Simulation summary

t-phase (P42/nmc) ZrO<sub>2</sub> with Mo dopants on 12.5% and compensating vacancies on 6.25% of the cation sublattice, σ = 0, single SQS configuration, Zr<sub>26</sub>Mo<sub>4</sub>O<sub>64</sub> | r2SCAN+rVV10 (remark: not checked against measurements; the tetragonal cell is distorted, and is tetragonal only on average) | shortest edge length of the pseudo-cubic unit cell: 5.096 Å | length of the middle pseudocubic axis: 5.100 Å | longest pseudocubic axis: 5.194 Å
amorphous In-Ga-Zn-O (In:Ga:Zn = 2:3:1), O atom (neighbours Zn at 1.97 Å (which has 4 O), In at 2.10 Å (5 O), In at 2.29 Å (7 O), In at 2.34 Å (6 O); 2.83 Å from the defect) at interstitial H (charge -1; as H on metal; nearest metals Ga at 1.6 Å, In at 2.2 Å, Ga at 3.0 Å, Zn at 3.0 Å and Ga at 3.3 Å) | r2SCAN ΔSCF (remark: not checked against measurements; a learned potential made the glass; usually not the lowest form at this charge; includes a lasting rearrangement of the glass; without the cell's charged background, about 0.2 eV higher per unit of positive charge) | O 1s core-level binding energy shift relative to the O average in the defect-free film: -1.21 eV
B at the Σ3 (110) twist grain boundary in bcc Mo, most stable interstitial site, one solute atom per 0.84 nm² | r²SCAN (remark: this method missed its lab check) | E<sub>seg</sub> vs. interstitial solute in bulk Mo (E<sub>seg</sub> < 0: segregation favored): -1.27 eV
amorphous InGaZnO<sub>4</sub> with a low mass density of 5.53 g cm⁻³, Ga atom (bonded to 4 O at 1.83 to 1.94 Å), undefected host, quenched structure no. 3 | r2SCAN with semicore states (remark: such values missed their lab check; a learned potential made the glass) | ⁷¹Ga quadrupolar coupling constant C_Q: 24.2 MHz
rutile GeO<sub>2</sub> in P4<sub>2</sub>/mnm, #136, Ni<sub>Ge</sub>, most favourable atomic arrangement for each defect charge | HSE06 (remark: not checked against measurements) | relaxation volume for q = -1, E<sub>F</sub> at the VBM: 2.4 Å^3 | relaxation volume in charge state -1 with the Fermi level at the conduction band minimum: -6.0 Å^3
N on O's site in a stack of orthorhombic Hf0.5Zr0.5O2 between TiN(111) electrodes, 1.4 Å from the electrode's outer plane at interface 2, at a site bonded to 2 Hf + 3 Ti, 6.3×10¹³ per cm² | PBEsol (remark: one site in one model) | defect-induced gain in Bader electrons of the electrode: -0.19 | QTAIM atomic charge of N: -1.75 e
bare (111) face of copper, reaction HfCp(NMe2)3 → C11H22HfN3* + H* (by C-H scission; HfCp(NMe2)3 = (cyclopentadienyl)tris(dimethylamido)hafnium), lateral cell area 0.88 nm², under 10 Pa of gas | transition-state theory on optB88-vdW//r2SCAN+rVV10 (remark: r2SCAN+rVV10 missed its lab check on sticking probabilities; assumes that the H is carried off; crowded by its periodic images) | log10 of the net rate per site in s⁻¹ at 150 °C, ignoring competing reactions: 4.0 | log10 of the net rate per site in s⁻¹ at 250 °C, ignoring competing reactions: 3.3 | log10 of the net rate per site in s⁻¹ at 350 °C, ignoring competing reactions: 2.5 | log10 of the net rate per site in s⁻¹ at 450 °C, ignoring competing reactions: 1.8
Ti at the coincidence interface of Rh(111) with Al-terminated α-Al2O3(0001), one solute atom per 0.75 nm², matched at 3:1 surface cells, rotated by 30°, Al2O3 strained by -2.2% and -2.2% | RPBE (remark: not checked against measurements; an idealized interface, with no sites tried inside the Al2O3; the cell's two interfaces act on each other across the thin layer) | E<sub>seg</sub>,min (from a bulk Rh substitutional site, negative if bound): -0.38 eV
pristine (100) surface of TiN, MoCl5 adsorbed on a full inhibitor layer of 3-hexyne (bound by hexyne → C6H9* + ½ H2; 2.8 per nm²), 1.78 nm² surface unit cell | r2SCAN+rVV10 | closest Mo···C contact, Mo of the molecule to C of an inhibitor: 2.68 Å | nearest-neighbor distance from the molecule's Cl to surface Ti: 2.46 Å | height of the precursor Mo atom above the topmost heavy atom of the undisturbed layer: -0.6 Å | net charge of the adsorbed molecule by Bader charge analysis: -1.39 e
loss of one H from BH<sub>2</sub>OC(CH<sub>3</sub>)(CHC(CH<sub>3</sub>)(O))* to form BHOC(CH<sub>3</sub>)(CHC(CH<sub>3</sub>)(O))* and H* on ruthenium (0001) | optB88-vdW//rev-vdW-DF2 (remark: the same calculation in rev-vdW-DF2 missed its lab check) | activation energy (E<sub>a</sub>) relative to the adsorbed reactant state: 0.10 eV | energy of the activated complex relative to the reactant in the gas phase: -2.41 eV
baddeleyite (ZrO<sub>2</sub>), V<sub>O</sub>-C<sub>O</sub>, charge state 0, at two O sites coordinated by 3 Zr at 2.05–2.16 Å and 4 Zr at 2.15–2.27 Å, respectively | r²SCAN (remark: such values missed their lab check, which had only other elements) | initial-state Zr 3d ΔBE referenced to the defect-free host (1 atom, distance to defect center 1.9 Å, algebraic minimum over 2 nonequivalent sites at that distance): -0.84 eV | initial-state Zr 3d core-level binding energy shift relative to the pristine crystal for an atom 1.9 Å from the defect center (higher value of 2 inequivalent site types at that distance): -0.71 eV | initial-state chemical shift of the zirconium 3d binding energy for one atom 2.7 Å from the centre of the defect, referenced to the perfect lattice: -0.37 eV | initial-state chemical shift of the zirconium 3d binding energy for one atom 3.2 Å from the centre of the defect, referenced to the perfect lattice: -0.26 eV | initial-state chemical shift of the zirconium 3d binding energy for one atom 3.3 Å from the centre of the defect, referenced to the perfect lattice: 0.20 eV | initial-state chemical shift of the zirconium 3d binding energy for one atom 5.0 Å from the centre of the defect, referenced to the perfect lattice: 0.23 eV
gaseous Rh(O)H2⁺, triplet, rearranged, cation of: dihydridooxorhodium | PBE0-D3(BJ)//ωB97X-D3(BJ) (remark: the singlet is spin-contaminated, so the true gap is probably about twice this) | E(singlet) − E(triplet): 0.33 eV
polycrystalline C11b WSi2 interconnect line with a 1 nm nonconducting liner, 2:1 depth:width trench, 295 K, diffuse surface scattering, grain length = wire width | r2SCAN + a Boltzmann-Landauer line model (remark: not checked against measurements; some of the line model's inputs missed their lab checks; the comparison may favor copper; the grain boundaries' resistance may depend on the cell; the grain boundaries' resistance may not be converged; another form of a grain boundary would change it) | resistance normalised to a Cu line with a 1 nm liner, 10 nm wide trench: 29.7 | resistance normalised to a Cu line with a 1 nm liner, 20 nm wide trench: 25.4 | resistance normalised to a Cu line with a 1 nm liner, 50 nm wide trench: 19.0
NbP in I4<sub>1</sub>md, #109, isolated [100] nanowire with a diameter of 0.61 nm, made, 6-atom Nb<sub>3</sub>P<sub>3</sub> repeat unit, axial transport at 300 K | PBEsol + non-self-consistent spin-orbit coupling on rescaled r2SCAN geometries (remark: not checked against measurements) | conductance in the ballistic limit: 4.91 G₀ | Sharvin conductance per unit area: 1.34 ×10¹⁵ S/m² | area-normalized ballistic conductance relative to bulk: 23.1 | fraction of bulk conductivity at the same constant scattering time: 27.4
amorphous Si3N4 with 4.3 NH2 and 4.3 NH per nm², MoCl5 adsorbed on a full inhibitor layer of butanoic acid (bound by nPrCOOH + NH2* → C4H7O2* + NH3; 4.3 per nm²), 1.16 nm² cell | transition-state theory on HSE06-D3(BJ)//r2SCAN+rVV10 (remark: not checked against measurements; its electronic state is in doubt; one patch of a glass that a learned potential made; the slab has a lower form; with estimated vibrations) | activation energy of non-dissociative desorption at 400 °C (Arrhenius): 0.48 eV | 250 °C rate constant for desorption as the intact molecule, as log10(k/s⁻¹): 11.9 | 400 °C rate constant for desorption as the intact molecule, as log10(k/s⁻¹): 13.0
adsorbed CH<sub>3</sub>CH<sub>2</sub>CH<sub>2</sub>CH<sub>3</sub> on Pt(111) | rev-vdW-DF2 | ΔZPE_ads: -0.05 eV | net adsorbate charge (Bader partitioning of the electron density): 0.05 e | adsorption-induced work function change at a coverage of one adsorbate per 1.29 nm²: -0.46 eV | highest unscaled harmonic adsorbate frequency ω<sub>max</sub>: 3006 cm-1